Compound, Case, Functional, Remark, XPS chemical shift of Si 2p3/2 relative to silicon bonded to 2 N and 2 C in gaseous BDMADMS [eV]
"SiO2(101) (α-cristobalite, single SiOH: 4.9 nm⁻²)", "Si atom (in C2H7Si; bonded to H and 2 C, and to O of the surface) of the adsorbed product of the step O-SiMe2(NMe2)* → O-SiHMe2* + MeN=CH2 (earlier: SiMe2(NMe2)2 binds at O-H and loses NMe2 as HNMe2), coverage 0.61 per nm²", PBEsol ΔSCF on r2SCAN+rVV10 geometries, not checked against measurements; the product may have lower forms, 0.83